Computed values

LiCm(CO3)2 (C2/c) by DFT (r2SCAN) → average net Bader charge per Li atom 0.90 e, mean net Bader charge per curium atom 2.30 e, average net Bader charge per C atom 2.39 e, average net Bader charge per O atom -1.33 e
K2Cr3O10 (P21/c) by DFT (r2SCAN) → average net Bader charge per K atom 0.91 e, average net Bader charge per Cr atom 2.18 e, average net Bader charge per O atom -0.83 e
rhombohedral SrIrCu$_2$ intermetallic (R$\bar{3}$m) by DFT (r2SCAN) → average net Bader charge per Sr atom 1.41 e, average net Bader charge per Ir atom -1.10 e, average net Bader charge per Cu atom -0.16 e
rhombohedral BaSrIrCu intermetallic (R3m) by r2SCAN+rVV10 → average net Bader charge per Ba atom 0.92 e, average net Bader charge per Sr atom 0.90 e, average net Bader charge per Ir atom -1.48 e, average net Bader charge per Cu atom -0.34 e
tetragonal YB$_2$C$_2$ (P4/mbm) by DFT (r2SCAN) → average net Bader charge per Y atom 1.85 e, average net Bader charge per B atom 1.72 e, average net Bader charge per C atom -2.65 e
rhombohedral calcium copper silicide (Ca$_2$CuSi) (R3m) by r2SCAN+rVV10 → average net Bader charge per Ca atom 0.98 e, average net Bader charge per Cu atom -0.79 e, average net Bader charge per Si atom -1.17 e
KTlCoI4 (P21/m) by r2SCAN+U+rVV10 → average net Bader charge per K atom 0.84 e, average net Bader charge per Tl atom 0.65 e, average net Bader charge per Co atom 0.87 e, average net Bader charge per I atom -0.59 e
triclinic CaWON$_2$ (P1) by DFT (r2SCAN) → average net Bader charge per Ca atom 1.58 e, average net Bader charge per W atom 2.70 e, average net Bader charge per O atom -1.32 e, average net Bader charge per N atom -1.48 e
monoclinic Y$_4$SbTe$_2$S (P2/m) by r2SCAN+rVV10 → average net Bader charge per Y atom 1.67 e, average net Bader charge per Sb atom -1.91 e, average net Bader charge per Te atom -1.48 e, average net Bader charge per S atom -1.82 e
tetragonal Sr$_2$Au$_4$ZnGa$_3$ intermetallic (P$\bar{4}$m2) by DFT (r2SCAN) → average net Bader charge per Sr atom 1.45 e, average net Bader charge per Au atom -1.06 e, average net Bader charge per Zn atom 0.30 e, average net Bader charge per Ga atom 0.34 e
trigonal rubidium strontium scandium chloride (RbSrScCl$_6$) (P$\bar{3}$1c) by r2SCAN+rVV10 → average net Bader charge per Rb atom 0.88 e, average net Bader charge per Sr atom 1.63 e, average net Bader charge per Sc atom 2.03 e, average net Bader charge per Cl atom -0.76 e
orthorhombic YNiAl$_4$ intermetallic (Cmcm) by DFT (r2SCAN) → average net Bader charge per Y atom 1.51 e, average net Bader charge per Ni atom -3.73 e, average net Bader charge per Al atom 0.55 e
triclinic C$_{12}$H$_9$N$_3$O$_2$S (P$\bar{1}$) by r2SCAN+rVV10 → average net Bader charge per C atom 0.33 e, average net Bader charge per H atom 0.13 e, average net Bader charge per O atom -1.13 e, average net Bader charge per N atom -0.98 e, average net Bader charge per S atom 0.10 e
cubic silver scandium selenide (AgSc$_5$Se$_8$) (F$\bar{4}$3m) by r2SCAN+rVV10 → average net Bader charge per Ag atom 0.37 e, average net Bader charge per Sc atom 1.81 e, average net Bader charge per Se atom -1.18 e
Hf2Ni2Cu (P4/mbm) by DFT (r2SCAN) → average net Bader charge per Hf atom 1.57 e, average net Bader charge per Ni atom -1.28 e, average net Bader charge per Cu atom -0.59 e
orthorhombic Sc$_2$Pd$_5$Au intermetallic (Pbam) by DFT (r2SCAN) → average net Bader charge per Sc atom 1.67 e, average net Bader charge per Pd atom -0.53 e, average net Bader charge per Au atom -0.67 e
orthorhombic PbIBr (Pnma) by r2SCAN+rVV10 → average net Bader charge per Pb atom 1.13 e, average net Bader charge per I atom -0.52 e, average net Bader charge per Br atom -0.62 e
hexagonal magnesium palladium gallium silicide (Mg$_3$PdGa$_3$Si$_2$) (P$\bar{6}$2m) by DFT (r2SCAN) → average net Bader charge per Mg atom 1.62 e, average net Bader charge per Pd atom -1.51 e, average net Bader charge per Ga atom -0.04 e, average net Bader charge per Si atom -1.61 e
orthorhombic rhodium palladium boride (Rh$_4$PdB$_2$) (Ima2) by DFT (r2SCAN) → average net Bader charge per Rh atom -0.10 e, average net Bader charge per Pd atom -0.13 e, average net Bader charge per B atom 0.27 e
GeSi2As4 (I-42m) by DFT (r2SCAN) → average net Bader charge per Ge atom 0.43 e, average net Bader charge per Si atom 0.99 e, average net Bader charge per As atom -0.60 e
tetragonal BaMgPdSn$_2$ intermetallic (P4/nmm) by DFT (r2SCAN) → average net Bader charge per Ba atom 1.25 e, average net Bader charge per Mg atom 1.40 e, average net Bader charge per Pd atom -0.88 e, average net Bader charge per Sn atom -0.88 e
monoclinic Ag$_2$SeCl (P2$_1$/c) by DFT (r2SCAN) → average net Bader charge per Ag atom 0.44 e, average net Bader charge per Se atom -0.29 e, average net Bader charge per Cl atom -0.60 e
cubic Na$_3$Co(CO$_3$)$_2$Cl (Fd$\bar{3}$) by r2SCAN+U → average net Bader charge per Na atom 0.89 e, average net Bader charge per Co atom 1.49 e, average net Bader charge per C atom 2.36 e, average net Bader charge per O atom -1.34 e, average net Bader charge per Cl atom -0.87 e
monoclinic potassium magnesium oxide (K$_2$Mg$_2$O$_3$) (P2$_1$/c) by DFT (r2SCAN) → average net Bader charge per K atom 0.78 e, average net Bader charge per Mg atom 1.72 e, average net Bader charge per O atom -1.67 e
monoclinic manganese vanadium telluride (MnVTe$_4$) (P2/m) by r2SCAN+rVV10 → average net Bader charge per Mn atom 0.83 e, average net Bader charge per V atom 1.14 e, average net Bader charge per Te atom -0.49 e
Y2CuIn (Fm-3m) by DFT (r2SCAN) → average net Bader charge per Y atom 1.53 e, average net Bader charge per Cu atom -1.22 e, average net Bader charge per In atom -1.84 e
trigonal cesium lead manganese chloride (CsPbMn$_2$Cl$_8$) (P$\bar{3}$) by r2SCAN+U+rVV10 → average net Bader charge per Cs atom 0.89 e, average net Bader charge per Pb atom 1.45 e, average net Bader charge per Mn atom 1.43 e, average net Bader charge per Cl atom -0.65 e
orthorhombic Sc$_6$Zn$_5$In intermetallic (Immm) by DFT (r2SCAN) → average net Bader charge per Sc atom 1.43 e, average net Bader charge per Zn atom -1.41 e, average net Bader charge per In atom -1.53 e
CuGa2Se4 (I-42m) by DFT (r2SCAN) → average net Bader charge per Cu atom 0.48 e, average net Bader charge per Ga atom 1.06 e, average net Bader charge per Se atom -0.65 e
cubic zinc iridium selenide (ZnIr$_2$Se$_4$) (Fd$\bar{3}$m) by DFT (r2SCAN) → average net Bader charge per Zn atom 0.77 e, average net Bader charge per Ir atom 0.31 e, average net Bader charge per Se atom -0.35 e
monoclinic Sn$_3$AsSe$_2$ (C2/c) by r2SCAN+rVV10 → average net Bader charge per Sn atom 0.85 e, average net Bader charge per As atom -0.81 e, average net Bader charge per Se atom -0.87 e
tetragonal YCoGa$_5$ intermetallic (P4/mmm) by DFT (r2SCAN) → average net Bader charge per Y atom 1.49 e, average net Bader charge per Co atom -0.57 e, average net Bader charge per Ga atom -0.18 e